At the G0W0@ωB97X-D3(BJ)//ωB97X-D3(BJ) level, gaseous Y(OMe)2 (name: dimethoxoyttrium) (remark: not checked against measurements) shows a binding energy of occupied level 7 counted down from the HOMO, degenerate levels counted once of 15.1 eV, a binding energy of occupied level 8 counted down from the HOMO, degenerate levels counted once of 21.5 eV, a binding energy of occupied level 9 counted down from the HOMO, degenerate levels counted once of 28.8 eV, a binding energy of occupied level 10 counted down from the HOMO, degenerate levels counted once of 29.3 eV, a binding energy of occupied level 11 counted down from the HOMO, degenerate levels counted once of 32.5 eV and a binding energy of occupied level 12 counted down from the HOMO, degenerate levels counted once of 33.0 eV.